DFT results

Q: What does r2SCAN+rVV10 give for a free-standing (100) film of 12 cation layers cut from polar orthorhombic (Pca21) Hf0.5Zr0.5O2 (polar axis c, Hf and Zr in alternate planes, bare) (remark: not checked against measurements; the k-mesh can miss a band edge)?
A: The ionisation energy (polarization's positive face) is 7.12 eV, the ionisation energy (polarization's negative face) is 7.58 eV, the electron affinity (polarization's positive face) is 3.51 eV, the electron affinity (polarization's negative face) is 3.97 eV and the computed band gap (counting any surface states) is 3.62 eV.

Task: estimate the one-shot HSE06 on r2SCAN+rVV10 orbitals and geometries result for an isolated slab with 5 metal-atom layers built from bulk P42/nmc HfO2 in the (101) orientation (indexed on a 3.6 × 3.6 × 5.2 Å cell, with 1 × (O replaced by 2 F) on each face per 45 Å² cell) (remark: not checked against measurements; it may have no barrier to the lower form; only metastable; the k-mesh can miss a band edge).
Answer: ionisation energy (mean of both faces) 8.99 eV, electron affinity (mean of both faces) 2.73 eV and computed band gap (counting any surface states) 6.26 eV

Task: estimate the HSE06 on r2SCAN+rVV10 geometries result for an antipolar Pbca ZrO2 (100) slab in vacuum (6 cation layers) (indexed on a 10.1 × 5.3 × 5.1 Å cell, with 1 × (O replaced by 2 F) on each face per 27 Å² cell) (remark: this method missed its lab check; the k-mesh can miss a band edge).
Answer: ionisation energy (from the bulk band edge, mean of both faces) 9.85 eV